| Crystal | Space group | System | Functional | Result |
|---|---|---|---|---|
| BaSr2Tl3S3Cl3 | Cm | +2% biaxial strain in the (001) plane, other dimensions held | HSE | calculated band gap 3.33 eV |
| ZrNi₂Cu | #139 | - | r²SCAN | resistivity times mean free path, ρλ (in the basal plane) 13.38 10⁻¹⁶ Ω m²; resistivity times mean free path, ρλ (along c) 12.80 10⁻¹⁶ Ω m² |